Simulation summary

We ran r2SCAN meta-GGA on KLi6RuO6 in R-3m and found that its net magnetic moment is 0.00 μB/atom.
We ran r²SCAN+rVV10 on PbTe2 in Pnnm and found that its distance to the next valence band is 0.00 eV.
When C13H18N2O5 in P-1 is calculated with r²SCAN+rVV10, the volume is 8.4 Å³/atom.
When BaRu2Xe5F22 in Fmmm is calculated with r²SCAN shifted to the HSE06 gap, the refractive index at 589 nm (along a) is 1.60, the refractive index at 589 nm (along b) is 1.83 and the refractive index at 589 nm (along c) is 1.70.
When Mn3O5F in C2/m is calculated with HSE06 hybrid DFT, the calculated least direct gap is 0.59 eV.
We ran r²SCAN shifted to the HSE06 gap on CsK2RhO4 in I-42m and found that its refractive index at 589 nm (across c) is 2.03 and its refractive index at 589 nm (along c) is 1.87.
We ran r2SCAN meta-GGA on Pd2TaGa in P4/mmm and found that its reflectance (450 nm) is 41 %, its reflectance (550 nm) is 50 %, its reflectance (633 nm) is 57 % and its reflectance (650 nm) is 58 %.
When KNa2NpO5 in Immm is calculated with r2SCAN meta-GGA, the electrons per atom (filled shells, O 2p) is 4.7 and the band centre from the valence band top (filled shells, O 2p) is -2.07 eV.